Computed values

Q: What does r2SCAN+rVV10 give for C$_2$H$_4$ on O-precovered W(110) (half monolayer, threefold hollows, 2×1 periodicity) (coverage 0.88 × 10¹⁴ cm⁻², molecular state)?
A: The Q$_{Bader}$(adsorbate), net is -0.59 e and the change in work function on adsorption (ΔΦ) is -0.35 eV.

Q: What does rev-vdW-DF2 give for Sc(Me-amd)Cp2 adsorbed on Al/Sc-terminated Al3Sc(111) precovered with 2.0 (Cp) per nm² (2.03 nm² cell, Me-amd: N,N'-dimethylacetamidinate)?
A: The adsorbate net charge from Bader charge analysis is -0.07 e, the ΔΦ$_{ads}$ is -0.30 eV and the highest-frequency harmonic mode of the adsorbate is 3149 cm^-1.

Q: What does r2SCAN+rVV10 give for PH$_3$ adsorbed on Co(0001) precovered with 1 ML H in fcc hollows (coverage 1.19 × 10¹⁴ cm⁻², molecular state)?
A: The Q$_{Bader}$(adsorbate), net is 0.21 e, the change in work function on adsorption (ΔΦ) is -0.90 eV and the magnitude of the net Hirshfeld spin moment on the adsorbate is 0.00 μ_B.

Task: estimate the rev-vdW-DF2 result for O$_3$ adsorbed on a Ru(0001) slab already carrying 1.3 chd per nm² (1.59 nm² cell, chd: 1,3-cyclohexadiene) (remark: includes a transfer of charge that depends on the cell, and is probably overstated; an adsorbed state may be short-lived; only a state on top of the layer, and a chemisorbed one may have been missed; it may split as it lands; the search may have missed a lower arrangement of the layer).
Answer: adsorbate net charge from Bader charge analysis -0.53 e, ΔΦ$_{ads}$ 0.93 eV and highest-frequency harmonic mode of the adsorbate 1009 cm^-1

Task: estimate the rev-vdW-DF2 result for iPr-amd adsorbed on Al/Cu-terminated η2-CuAl(001) (axes b < c < a) (iPr-amd: N,N'-diisopropylacetamidinate).
Answer: adsorbate net charge from Bader charge analysis -1.00 e, change in work function due to adsorption of one adsorbate per 1.48 nm² -0.79 eV and highest-frequency harmonic mode of the adsorbate 3139 cm^-1

Task: estimate the rev-vdW-DF2 result for atomic Si adsorbed on Ru/Si-terminated CsCl-type RuSi(110) precovered with 14.4 Si per nm² (0.97 nm² surface supercell) (remark: the surface itself rearranges; an adsorbed state may be short-lived).
Answer: adsorbate net charge from Bader charge analysis 0.31 e, ΔΦ$_{ads}$ 0.26 eV and highest-frequency harmonic mode of the adsorbate 313 cm^-1

Q: What does rev-vdW-DF2 give for cyclo-CCCH$_2$CH$_2$CCCH$_2$CH_ads at the Ir(100) surface?
A: The adsorbate net charge from Bader charge analysis is -0.63 e, the change in work function due to adsorption of one adsorbate per 1.19 nm² is -0.95 eV and the highest-frequency harmonic mode of the adsorbate is 3044 cm^-1.

Q: What does rev-vdW-DF2 give for HCOO adsorbed on the (111) face of rhodium after preadsorption of 1.9 C5H4CH3 groups per nm² (1.57 nm² surface supercell)?
A: The adsorbate net charge from Bader charge analysis is -0.60 e, the ΔΦ$_{ads}$ is -0.03 eV and the highest-frequency harmonic mode of the adsorbate is 2893 cm^-1.

Task: estimate the rev-vdW-DF2 result for AlF2 adsorbed on Al-terminated D023-ZrAl3(110).
Answer: adsorbate net charge from Bader charge analysis -0.67 e, change in work function due to adsorption of one adsorbate per 1.47 nm² 0.41 eV and highest-frequency harmonic mode of the adsorbate 786 cm^-1

Task: estimate the rev-vdW-DF2 result for HF adsorbed on Al-terminated RuAl(100) precovered with 14.9 F per nm² (1.07 nm² surface supercell) (remark: the surface itself rearranges).
Answer: adsorbate net charge from Bader charge analysis -0.02 e, ΔΦ$_{ads}$ 0.57 eV and highest-frequency harmonic mode of the adsorbate 3685 cm^-1

Task: estimate the rev-vdW-DF2 result for adsorbed MoH on the Mo–Si-terminated t-MoSi$_2$(110) surface (t = tetragonal).
Answer: adsorbate net charge from Bader charge analysis -0.41 e, change in work function due to adsorption of one adsorbate per 1.25 nm² -0.25 eV and highest-frequency harmonic mode of the adsorbate 1293 cm^-1

Task: estimate the r2SCAN+rVV10 result for InMe3 adsorbed on GaAs(100)-(2×2), ending in As-S pairs (coverage 0.78 × 10¹⁴ cm⁻², molecular state) (remark: at best metastable, as a reacted form is lower in r2SCAN+rVV10).
Answer: Q$_{Bader}$(adsorbate), net -0.08 e and vacuum level shift ΔE$_{vac}$ due to adsorption 0.06 eV